GaAs/Al0.3125Ga0.6875As0.75P0.25 heterojunction, (110) orientation, at the in-plane lattice constant of GaAs | HSE06+SOC | CBO (Al0.3125Ga0.6875As0.75P0.25 − GaAs) 0.308 eV | VBO (GaAs − Al0.3125Ga0.6875As0.75P0.25) 0.264 eV | calculated band gap Eg of GaAs 1.30 eV | calculated band gap Eg of Al0.3125Ga0.6875As0.75P0.25 1.88 eV
Ga0.9375In0.0625As/GaP0.0625As0.9375 heterojunction, (001) orientation, at the in-plane lattice constant of GaAs | HSE06+SOC | CBO (GaP0.0625As0.9375 − Ga0.9375In0.0625As) 0.112 eV | VBO (Ga0.9375In0.0625As − GaP0.0625As0.9375) 0.0506 eV | calculated band gap Eg of Ga0.9375In0.0625As 1.19 eV | calculated band gap Eg of GaP0.0625As0.9375 1.35 eV
In0.3125Al0.6875As0.3125P0.6875/In0.0625Al0.5Ga0.4375As0.8125P0.1875 heterojunction, (001) orientation, at the in-plane lattice constant of In0.125Ga0.875As | HSE06+SOC | CBO (In0.0625Al0.5Ga0.4375As0.8125P0.1875 − In0.3125Al0.6875As0.3125P0.6875) 0.244 eV | VBO (In0.3125Al0.6875As0.3125P0.6875 − In0.0625Al0.5Ga0.4375As0.8125P0.1875) -0.354 eV | calculated band gap Eg of In0.3125Al0.6875As0.3125P0.6875 1.96 eV | calculated band gap Eg of In0.0625Al0.5Ga0.4375As0.8125P0.1875 1.85 eV
GaAs0.4375Sb0.5625/In0.1875Ga0.8125As0.5Sb0.5 on InAs(001) | HSE06+SOC | CBO (In0.1875Ga0.8125As0.5Sb0.5 − GaAs0.4375Sb0.5625) -0.0608 eV | VBO (GaAs0.4375Sb0.5625 − In0.1875Ga0.8125As0.5Sb0.5) 0.103 eV | calculated band gap Eg of GaAs0.4375Sb0.5625 0.287 eV | calculated band gap Eg of In0.1875Ga0.8125As0.5Sb0.5 0.329 eV
ZnTe0.9375S0.0625/In0.125Al0.875P0.1875Sb0.8125 heterojunction, (110) orientation, at the in-plane lattice constant of GaAs0.125Sb0.875 | HSE06+SOC (remark: this method failed a lab check: barrier for electrons) | CBO (In0.125Al0.875P0.1875Sb0.8125 − ZnTe0.9375S0.0625) -0.159 eV
InSb/Al0.0625In0.9375Sb heterojunction, (001) orientation, at the in-plane lattice constant of Al0.0625In0.9375Sb | HSE06+SOC | CBO (Al0.0625In0.9375Sb − InSb) 0.0629 eV | VBO (InSb − Al0.0625In0.9375Sb) 0.0415 eV | calculated band gap Eg of InSb 0.0889 eV | calculated band gap Eg of Al0.0625In0.9375Sb 0.193 eV
Hg0.1875Cd0.25Mg0.5625Te/MgTe heterojunction, (001) orientation, at the in-plane lattice constant of CdTe | HSE06+SOC | CBO (MgTe − Hg0.1875Cd0.25Mg0.5625Te) 0.800 eV | VBO (Hg0.1875Cd0.25Mg0.5625Te − MgTe) 0.407 eV | calculated band gap Eg of Hg0.1875Cd0.25Mg0.5625Te 1.73 eV | calculated band gap Eg of MgTe 2.93 eV
Ga0.5625Al0.4375As/Ge heterojunction, (110) orientation, at the in-plane lattice constant of Al0.3125Ga0.6875As | HSE06+SOC (remark: this method failed a lab check: barrier for electrons) | CBO (Ge − Ga0.5625Al0.4375As) -0.329 eV
Hg0.1875Cd0.8125S/MgSe on InP(001) | HSE06+SOC | CBO (MgSe − Hg0.1875Cd0.8125S) 1.45 eV | VBO (Hg0.1875Cd0.8125S − MgSe) 0.342 eV | calculated band gap Eg of Hg0.1875Cd0.8125S 1.73 eV | calculated band gap Eg of MgSe 3.52 eV
AlSb0.3125As0.6875/Al0.9375Ga0.0625P0.625Sb0.375 heterojunction, (001) orientation, at the in-plane lattice constant of GaAs | HSE06+SOC | CBO (Al0.9375Ga0.0625P0.625Sb0.375 − AlSb0.3125As0.6875) -0.0493 eV | VBO (AlSb0.3125As0.6875 − Al0.9375Ga0.0625P0.625Sb0.375) 0.0854 eV | calculated band gap Eg of AlSb0.3125As0.6875 1.29 eV | calculated band gap Eg of Al0.9375Ga0.0625P0.625Sb0.375 1.33 eV
Al0.8125In0.1875As/Al0.6875Ga0.3125As0.625Sb0.375 heterojunction, (001) orientation, at the in-plane lattice constant of Al0.6875Ga0.3125As0.625Sb0.375 | HSE06+SOC | CBO (Al0.6875Ga0.3125As0.625Sb0.375 − Al0.8125In0.1875As) 0.210 eV | VBO (Al0.8125In0.1875As − Al0.6875Ga0.3125As0.625Sb0.375) -0.453 eV | calculated band gap Eg of Al0.8125In0.1875As 1.82 eV | calculated band gap Eg of Al0.6875Ga0.3125As0.625Sb0.375 1.58 eV
AlSb/In0.625Ga0.375P0.5Sb0.5 on GaSb(001) | HSE06+SOC | CBO (In0.625Ga0.375P0.5Sb0.5 − AlSb) -0.735 eV | VBO (AlSb − In0.625Ga0.375P0.5Sb0.5) -0.0949 eV | calculated band gap Eg of AlSb 1.46 eV | calculated band gap Eg of In0.625Ga0.375P0.5Sb0.5 0.627 eV
Ge0.1875Si0.8125/Si heterojunction, (001) orientation, at the in-plane lattice constant of Ge0.1875Si0.8125 | HSE06+SOC | CBO (Si − Ge0.1875Si0.8125) -0.146 eV | VBO (Ge0.1875Si0.8125 − Si) 0.107 eV | calculated band gap Eg of Ge0.1875Si0.8125 1.04 eV | calculated band gap Eg of Si 1.00 eV
GaN/Al0.8125In0.1875N heterojunction, (10−10) orientation, at the in-plane lattice constant of GaN | HSE06+SOC | CBO (Al0.8125In0.1875N − GaN) 0.216 eV | calculated band gap Eg of GaN 3.22 eV
LaAlO3/SrTi0.75Sn0.25O3 heterojunction, (001) orientation, at the in-plane lattice constant of NaTa0.75Nb0.25O3 | a dielectric-dependent hybrid+SOC (remark: this method failed a lab check: barrier for electrons) | CBO (SrTi0.75Sn0.25O3 − LaAlO3) -1.67 eV
AlSb0.5As0.5/Al0.5Ga0.5As0.5Sb0.5 heterojunction, (001) orientation, at the in-plane lattice constant of GaAs0.5Sb0.5 | HSE06+SOC | CBO (Al0.5Ga0.5As0.5Sb0.5 − AlSb0.5As0.5) 0.128 eV | VBO (AlSb0.5As0.5 − Al0.5Ga0.5As0.5Sb0.5) -0.217 eV | calculated band gap Eg of AlSb0.5As0.5 1.50 eV | calculated band gap Eg of Al0.5Ga0.5As0.5Sb0.5 1.41 eV
Ag0.5K0.5NbO3/BaTiO3 heterojunction, (001) orientation, at the in-plane lattice constant of Ag0.5K0.5NbO3 | a dielectric-dependent hybrid+SOC (remark: this method failed a lab check: barrier for electrons) | CBO (BaTiO3 − Ag0.5K0.5NbO3) 0.419 eV
Ga0.1875Al0.8125Sb/Ga0.8125Al0.1875Sb heterojunction, (001) orientation, at the in-plane lattice constant of AlSb | HSE06+SOC | CBO (Ga0.8125Al0.1875Sb − Ga0.1875Al0.8125Sb) -0.422 eV | VBO (Ga0.1875Al0.8125Sb − Ga0.8125Al0.1875Sb) -0.317 eV | calculated band gap Eg of Ga0.1875Al0.8125Sb 1.43 eV | calculated band gap Eg of Ga0.8125Al0.1875Sb 0.691 eV
Si0.8125Ge0.125Sn0.0625/Ge0.375Si0.625 heterojunction, (110) orientation, at the in-plane lattice constant of Ge | HSE06+SOC | CBO (Ge0.375Si0.625 − Si0.8125Ge0.125Sn0.0625) 0.0860 eV | VBO (Si0.8125Ge0.125Sn0.0625 − Ge0.375Si0.625) -0.0500 eV | calculated band gap Eg of Si0.8125Ge0.125Sn0.0625 0.832 eV | calculated band gap Eg of Ge0.375Si0.625 0.867 eV
ZnSe0.9375Te0.0625/MgS on Hg0.0625Mg0.9375S(110) | HSE06+SOC | CBO (MgS − ZnSe0.9375Te0.0625) 0.591 eV | VBO (ZnSe0.9375Te0.0625 − MgS) 1.74 eV | calculated band gap Eg of ZnSe0.9375Te0.0625 2.18 eV | calculated band gap Eg of MgS 4.51 eV
ZnSe/GaAs heterojunction, (110) orientation, at the in-plane lattice constant of GaAs | HSE06+SOC (remark: this method failed a lab check: barrier for electrons) | CBO (GaAs − ZnSe) -0.0570 eV; vs measured: the interface of GaAs with ZnSe: conduction band offset = 0.113 eV (in size, internal photoemission)
Ge/Si0.84375Ge0.15625 on Si0.3125Ge0.6875(001) | HSE06+SOC | CBO (Si0.84375Ge0.15625 − Ge) -0.590 eV | VBO (Ge − Si0.84375Ge0.15625) 0.611 eV | calculated band gap Eg of Ge 0.699 eV | calculated band gap Eg of Si0.84375Ge0.15625 0.721 eV
Si0.625Ge0.28125Sn0.09375/Ge0.53125Si0.46875 heterojunction, (001) orientation, at the in-plane lattice constant of Ge0.53125Si0.46875 | HSE06+SOC | CBO (Ge0.53125Si0.46875 − Si0.625Ge0.28125Sn0.09375) 0.0659 eV | VBO (Si0.625Ge0.28125Sn0.09375 − Ge0.53125Si0.46875) 0.0466 eV | calculated band gap Eg of Si0.625Ge0.28125Sn0.09375 0.852 eV | calculated band gap Eg of Ge0.53125Si0.46875 0.964 eV
In0.1875Al0.75Ga0.0625As/Al0.25Ga0.75As0.8125Sb0.1875 heterojunction, (001) orientation, at the in-plane lattice constant of GaAs | HSE06+SOC | CBO (Al0.25Ga0.75As0.8125Sb0.1875 − In0.1875Al0.75Ga0.0625As) 0.0488 eV | VBO (In0.1875Al0.75Ga0.0625As − Al0.25Ga0.75As0.8125Sb0.1875) -0.521 eV | calculated band gap Eg of In0.1875Al0.75Ga0.0625As 1.84 eV | calculated band gap Eg of Al0.25Ga0.75As0.8125Sb0.1875 1.37 eV
Ge/Ge0.375Si0.625 heterojunction, (110) orientation, at the in-plane lattice constant of Ge | HSE06+SOC | CBO (Ge0.375Si0.625 − Ge) -0.224 eV | VBO (Ge − Ge0.375Si0.625) 0.376 eV | calculated band gap Eg of Ge 0.716 eV | calculated band gap Eg of Ge0.375Si0.625 0.867 eV
Ge/Ge0.8125Si0.1875 heterojunction, (001) orientation, at the in-plane lattice constant of Ge0.90625Sn0.09375 | HSE06+SOC | CBO (Ge0.8125Si0.1875 − Ge) -0.0134 eV | VBO (Ge − Ge0.8125Si0.1875) 0.0980 eV | calculated band gap Eg of Ge 0.506 eV | calculated band gap Eg of Ge0.8125Si0.1875 0.590 eV
Ga0.8125Al0.1875N/In0.1875Al0.3125Ga0.5N heterojunction, (10−10) orientation, at the in-plane lattice constant of Ga0.8125Al0.1875N | HSE06+SOC | CBO (In0.1875Al0.3125Ga0.5N − Ga0.8125Al0.1875N) -0.363 eV | calculated band gap Eg of Ga0.8125Al0.1875N 3.62 eV | calculated band gap Eg of In0.1875Al0.3125Ga0.5N 3.24 eV
Cd0.8125Hg0.1875Se/ZnTe heterojunction, (110) orientation, at the in-plane lattice constant of ZnTe | HSE06+SOC | CBO (ZnTe − Cd0.8125Hg0.1875Se) 1.54 eV | VBO (Cd0.8125Hg0.1875Se − ZnTe) -0.584 eV | calculated band gap Eg of Cd0.8125Hg0.1875Se 1.03 eV | calculated band gap Eg of ZnTe 1.99 eV
AlN/Al0.9375In0.0625N heterojunction, (0001) orientation, at the in-plane lattice constant of AlN | HSE06+SOC | CBO (Al0.9375In0.0625N − AlN) -0.503 eV | calculated band gap Eg of AlN 5.64 eV | calculated band gap Eg of Al0.9375In0.0625N 4.97 eV
AlSb/Zn0.5Cd0.1875Mg0.3125Te heterojunction, (110) orientation, at the in-plane lattice constant of AlSb | HSE06+SOC (remark: this method failed a lab check: barrier for electrons) | CBO (Zn0.5Cd0.1875Mg0.3125Te − AlSb) -0.0591 eV
ZnTe/MgS0.375Se0.4375Te0.1875 heterojunction, (001) orientation, at the in-plane lattice constant of ZnTe | HSE06+SOC | CBO (MgS0.375Se0.4375Te0.1875 − ZnTe) -0.200 eV | VBO (ZnTe − MgS0.375Se0.4375Te0.1875) 1.24 eV | calculated band gap Eg of ZnTe 1.99 eV | calculated band gap Eg of MgS0.375Se0.4375Te0.1875 3.03 eV
Mg0.375Zn0.625O/Mg0.0625Zn0.9375O on Mg0.0625Zn0.9375O(0001) | HSE06+SOC | CBO (Mg0.0625Zn0.9375O − Mg0.375Zn0.625O) -0.460 eV | calculated band gap Eg of Mg0.375Zn0.625O 3.34 eV | calculated band gap Eg of Mg0.0625Zn0.9375O 2.61 eV